Calculated properties

Calculations on an O atom (bonded to 3 In and 1 Ga; 2.48 Å from the defect) at an O vacancy holding one H (charge -1; as H on metal; the missing O was bonded to 3 In and 1 Ga; nearest metals Ga at 1.9 Å, In at 2.4 Å, In at 2.6 Å, In at 2.7 Å and In at 3.1 Å) in amorphous In-Ga-O with In:Ga = 1:1 with LAK on r²SCAN geometries (remark: such values missed their lab check; a learned potential made the glass; it may ionize in a larger cell; metals trap two of the electrons, and in HSE06 such forms are almost never as stable as charge +1; includes a lasting rearrangement of the glass; the sign means little, as η is near 1) yield a quadrupole coupling C_Q of ¹⁷O of -2.76 MHz.

Calculations on the gas-phase dissociation RhCp(vtms)(CO)⁺ → RhCp(vtms)⁺ + CO (vtms: vinyltrimethylsilane) with ωB97M-V//ωB97X-D3(BJ) (remark: not checked against measurements) yield a dissociation energy at 0 K of 1.06 eV.

Calculations on an O atom (bonded to 3 Ga; 3.14 Å from the defect) at interstitial H (charge +1; as a hydroxyl; nearest metals Ga at 2.3 Å, Ga at 2.6 Å, Ga at 2.7 Å, Ga at 2.7 Å and Ga at 2.9 Å) in Ga₂O₃ in the amorphous phase with r2SCAN (remark: not checked against measurements; a learned potential made the glass; without the cell's charged background, about 0.2 eV higher per unit of positive charge; with the core hole its sign may differ) yield an initial-state O 1s binding-energy shift (relative to its element's mean in the defect-free film) of 0.13 eV and an initial-state O 1s binding-energy shift (relative to the same atom without the defect) of 0.12 eV.

Calculations on Ru substituting for In in InP (indium(III) phosphide) (spin magnetic moments of 1 and 2 μB in charge states 0 and -1, respectively) with DD-r²SCAN (remark: such values missed their lab check) yield a relaxation energy (charge 0, from the geometry of charge -1) of 0.18 eV, a Huang Rhys factor (charge 0, from the geometry of charge -1) of 12, an effective phonon energy (charge 0, along the 0/-1 configuration coordinate) of 14 meV, a relaxation energy (charge -1, from the geometry of charge 0) of 0.18 eV, a Huang Rhys factor (charge -1, from the geometry of charge 0) of 11 and an effective phonon energy (charge -1, along the 0/-1 configuration coordinate) of 14 meV.

Calculations on the dissociation of Al(CH₃CH(CH₂)CH₃)Cl₂* into AlCl₂* and CH₃CH(CH₂)CH₃* on Al-terminated Ni₂Al₃(10-11) with harmonic transition-state theory on optB88-vdW//rev-vdW-DF2 (remark: the same calculation in rev-vdW-DF2 missed its lab check on barriers) yield a log10 of the forward rate constant in s⁻¹ (200 °C) of 1.3, a log10 of the forward rate constant in s⁻¹ (300 °C) of 3.3, a log10 of the forward rate constant in s⁻¹ (400 °C) of 4.7, a log10 of the backward rate constant in s⁻¹ (300 °C, per site at unit coverages) of 4.9 and a log10 of the reaction probability per collision from the gas (300 °C) of 0.0.

With ωB97M-V/SMD//B3LYP-D4, we obtain for the aqueous reaction H2O + Si(OH)3(Si(GeH3)3) → Si(OH)4 + SiH(GeH3)3 (undissociated molecules at 1 mol/L in pure water, no explicit solvent) (remark: checked against only a few measurements) a Gibbs energy of reaction at 25 °C of -114.8 kJ/mol and an electronic energy of reaction of -93.2 kJ/mol.

With rev-vdW-DF2 on r²SCAN+rVV10 geometries, we obtain for the reaction Ge-Ge + HCl → Ge-Cl + H-Ge of one molecule with one Ge-Ge bond in GeSe glass (at one 2.52 Å bond picked as typical, with the attacked Ge bonded to 4 Ge, and the leaving Ge to 2 Se and 2 Ge at angles of 85°, 114° and 120° to the bond) (remark: barely checked against measurements; a learned potential made the glass; other bonds change too; probably about 0.2 eV too low, to judge by coupled cluster on molecules) a transition-state energy (relative to the free gas and the empty glass) of 1.61 eV and an activation barrier (from the molecule's lowest state beside the bond) of 1.02 eV.

With G0W0@ωB97X-D3(BJ)//ωB97X-D3(BJ), we obtain for gaseous Sn(NEtMe)3 (name: tris(ethylmethylamido)tin) (remark: not checked against measurements) a binding energy of occupied level 1 (counted from the highest, with levels of like energy grouped) of 6.8 eV, a binding energy of occupied level 2 (counted from the highest, with levels of like energy grouped) of 7.7 eV, a binding energy of occupied level 3 (counted from the highest, with levels of like energy grouped) of 8.2 eV, a binding energy of occupied level 4 (counted from the highest, with levels of like energy grouped) of 8.5 eV, a binding energy of occupied level 5 (counted from the highest, with levels of like energy grouped) of 9.2 eV and a binding energy of occupied level 6 (counted from the highest, with levels of like energy grouped) of 10.7 eV.

With r²SCAN + T-matrix and Boltzmann transport, we obtain for Ge on Zr's site in monoclinic ZrO2 (space group P21/c) (neutral, 1e20 defects/cm³, averaged over directions) (remark: this method missed its lab check; the host's anharmonic force constants fit less well than usual) a lattice thermal conductivity at 300 K (with only the defect's mass change) of 10.7 W/(m K) and a lattice thermal conductivity at 300 K (with only the defect's force-constant change) of 9.35 W/(m K).

With r2SCAN, we obtain for Re diffusing by the vacancy mechanism in CuAl₂ (copper dialuminide) (space group I4/mcm) (substitutional on the Al site, paired with an Al vacancy, chemical potentials limited by the elemental phases or spontaneous vacancy formation, competing compounds neglected) (remark: this method missed its lab check; diffusion in real samples may be far faster) an activation energy of diffusion with equilibrium vacancies (Cu-rich) of 2.27 eV and an activation energy of diffusion with equilibrium vacancies (Al-rich) of 2.51 eV.

Calculations on a Zn atom (bonded to 4 O; 3.24 Å from the defect) at an O vacancy holding one H (charge +1; as H on metal; the missing O was bonded to 3 Ga; nearest metals Ga at 1.6 Å, Ga at 2.2 Å, Ga at 2.7 Å, Zn at 3.2 Å and Ga at 3.5 Å) in amorphous Ga-Zn-O with Ga:Zn = 2:1 with LAK on r²SCAN geometries (remark: such values missed their lab check; a learned potential made the glass) yield a quadrupole coupling C_Q of ⁶⁷Zn of 13.6 MHz.

With HSE06, we obtain for Si on B's site next to Si on B's site in BN (space group F-43m) (charge +1, spin 1/2, about C2v symmetry, nucleus: N with 3 B at 1.57 Å and 1 Si at 1.73 Å, 1.73 Å from the atom with the most spin, mean of 2 alike) a principal ¹⁴N hyperfine value (smallest in size) of 11.7 MHz, a principal ¹⁴N hyperfine value (middle in size) of 11.7 MHz, a principal ¹⁴N hyperfine value (largest in size) of 12.8 MHz and a core-polarization part of the isotropic ¹⁴N hyperfine coupling of 0.04 MHz.

Calculations on the 36 Ga atoms in amorphous indium gallium zinc oxide with an atomic ratio of In:Ga:Zn = 1:3:2 (pristine structure from quench run 6) with r2SCAN (remark: not checked against measurements; a learned potential made the glass) yield a mean initial-state Ga 1s binding-energy shift (of the 26 bonded to 4 O, relative to the mean of all) of 0.06 eV and a mean initial-state Ga 1s binding-energy shift (of the 10 bonded to 5 O, relative to the mean of all) of -0.15 eV.

With HSE06 + one-dimensional multiphonon theory, we obtain for a vacant N site paired with Hf substituting for Al in AlN (aluminum nitride) (spin magnetic moments of 1 and 0 μB in charge states -1 and -2, respectively) (remark: other routes probably dominate; such values missed their lab check badly, and real capture can be far faster) a direct multiphonon capture cross-section at 300 K (electron capture at charge -1) of 4.1e-21 cm², a direct multiphonon capture cross-section at 150 K (electron capture at charge -1) of 9.9e-22 cm², a direct multiphonon capture cross-section at 450 K (electron capture at charge -1) of 7.5e-21 cm², a direct multiphonon capture coefficient at 300 K (electron capture at charge -1) of 8.8e-14 cm³/s and an activation energy of the capture cross-section near 300 K (electron capture at charge -1) of 0.04 eV.

Calculations on Li substituting for Ga paired with Ge substituting for Ga in GaN (gallium(III) nitride) (charge +1, spin 1, about C1 symmetry, nucleus: Ga with 4 N at 1.93 to 1.95 Å, 3.88 Å from the atom with the most spin) with DD-PBE0 on HSE06 geometries yield a quadrupole coupling eQVzz/h of ⁶⁹Ga of 13.4 MHz and a net spin on the atom (in its Voronoi cell) of -0.004 electrons.

Calculations on the reaction Si-O + HCl → Si-Cl + H-O of one molecule with one Si-O bond in amorphous SiOₓ with x = 1.75 (modelled as Si40O70) (at one 1.63 Å bond picked as typical, with the attacked Si bonded to 4 O, and the leaving O to 2 Si at an angle of 137° to the bond, in the product) with r²SCAN+rVV10 (remark: the glass is a bond-switching model) yield a distance from the attacked Si to the leaving O of 3.24 Å, a distance from the attacked Si to the molecule's Cl of 2.07 Å, a distance from the molecule's Cl to the transferred H of 2.29 Å and a distance from the leaving O to the transferred H of 0.97 Å.

With r2SCAN, we obtain for a Ga atom (bonded to 4 O; 3.34 Å from the defect) at interstitial H (charge -1; as H on metal; nearest metals Ga at 1.6 Å, Zn at 2.1 Å, In at 2.8 Å, Zn at 3.0 Å and Zn at 3.2 Å) in amorphous indium gallium zinc oxide with an atomic ratio of In:Ga:Zn = 1:2:1 (remark: such values missed their lab check; a learned potential made the glass; usually not the lowest form at this charge) a quadrupole coupling C_Q of ⁷¹Ga of 10.8 MHz and a field-gradient asymmetry η of 0.64.

Calculations on an In atom (bonded to 5 O at 2.04 to 2.45 Å) in amorphous In-Ga-O with In:Ga = 2:1 (pristine structure from quench run 6) with LAK on r²SCAN geometries (remark: such values missed their lab check, which had only other elements; a learned potential made the glass) yield a quadrupole coupling C_Q of ¹¹⁵In of 208 MHz.

Calculations on the gas-phase dissociation AsCl2(OtBu) → AsCl2 + OtBu with CCSD(T)//ωB97X-D3(BJ) (remark: not checked against measurements) yield a bond dissociation energy at 0 K of 3.25 eV.

With r2SCAN, we obtain for P solute at the coincidence interface between Ru(0001) and Ti(0001) (one impurity atom per 1.01 nm², near-coincidence match of 16:13 surface cells, in-plane rotation 13.9°, misfit accommodated by straining the titanium 2.2% and 2.2%) (remark: not checked against measurements; an idealized interface, with no sites tried inside the Ti; a lower structure may exist) a segregation energy from a substitutional site in bulk Ru (negative if bound) (most stable site) of -1.65 eV.

Calculations on a wurtzite Al₀.₆₇Sc₀.₃₃N(0001) capacitor with short-circuited Mo(110) electrodes (8 cation planes thick, ordered alloy with zigzag chains of the rarer cation, bcc Mo strained to fit the film, abrupt single-domain model, with Pt in place of the metal of the electrode's first plane at its top interface, polarized toward the top interface) with LDA on r²SCAN+rVV10 geometries (remark: not checked against measurements; an electrode reconstructed) yield an out-of-plane electric field in the film (negative if it opposes the polarization) of 3.0 MV/cm.

Calculations on Rh substituting for Si in beta-silicon carbide (spin magnetic moments of 1 and 2 μB in charge states 0 and -1, respectively) with HISS (remark: such barriers missed their lab check, and real ones can be far lower) yield a classical capture barrier from the configuration-coordinate curves (electron capture at charge 0) of 0.00 eV and a Marcus capture barrier (electron capture at charge 0) of 0.00 eV.

With B3LYP-D4/C-PCM, we obtain for the aqueous cleavage of the Si-B bond of Si(OH)3-BH3⁻ (a cluster model of boron-doped silicon) by F⁻ (3 extra explicit H2O, [etchant] = 1 M, dissociative mechanism) (remark: this method missed its lab check; continuum solvation is poor at so high a charge) a Gibbs energy rise at 25 °C (between the two points that set ωB97M-V's barrier) of 138.1 kJ/mol.

With r²SCAN+rVV10//rev-vdW-DF2, we obtain for decomposition of adsorbed Zn(C₂H₅)₂ to adsorbed Zn(C₂H₅) and adsorbed C₂H₅ on Ru(0001) with 15.7 preadsorbed Zn atoms per nm² (periodic surface cell of 1.02 square nanometres) (remark: the same calculation in rev-vdW-DF2 missed its lab check on clean surfaces' barriers) an activation barrier from the adsorbed reactant of 0.03 eV and an energy of the transition state relative to the gas-phase reactant of -0.75 eV.